DFT results

The (100) surface of HfTiB2 [Pmn21] (9.4 Å film) was studied in GGA-PBEsol, where its work function equals 3.75 eV.
Within DFT-LDA, the (001) surface of MoSi [P213] (9.7 Å film) is found to have a work function of 4.56 eV.